Calculated properties

Compound	Case	Method	Remark	Onset of the O K-edge absorption (where the cross-section reaches 0.25 Mb) [eV]	Centroid of the O K-edge absorption (over 528 to 548 eV) [eV]	Peak energy of the O K-edge absorption (1st of 3 peaks) [eV]	Peak energy of the O K-edge absorption (2nd of 3 peaks) [eV]	Peak energy of the O K-edge absorption (3rd of 3 peaks) [eV]
amorphous InGaO_x (In/Ga = 1/2)	O atom (neighbours Ga at 1.86 Å (which has 4 O), Ga at 1.89 Å (5 O), In at 2.10 Å (5 O); 2.72 Å from the defect) at an O vacancy (charge 0; the missing O was bonded to 2 Ga; nearest metals Ga at 1.6 Å, Ga at 1.7 Å, Ga at 2.6 Å, In at 3.3 Å and In at 3.5 Å), 1 eV broadening, energy scale calibrated to ZnO's measured peak	LAK with a full core hole on r2SCAN geometries	such values missed their lab check; a learned potential made the glass	532.41	538.91	534.4	538.8	546.4
a-In–Ga–Zn–O with cation ratio In:Ga:Zn = 1:4:1	O atom (neighbours Ga at 1.85 Å (which has 4 O), Ga at 1.98 Å (5 O), In at 2.20 Å (6 O), Zn at 2.24 Å (5 O)), defect-free, quenched sample 3, 1 eV broadening, energy scale calibrated to ZnO's measured peak	r2SCAN with half a core hole	such values missed their lab check; a learned potential made the glass	532.98	538.86	536.0	538.8	546.1